When Al1 B2 In1 O6 (R-3, rhombohedral) is calculated with LAK, the average volume per atom is 9.3 Å³/atom.
We ran PBE on the (11-20) facet of Al1 C1 Nb1 Ti1 (P63mc, hexagonal) (6.2 Å thick) and found that its surface energy σ is 2.52 J/m².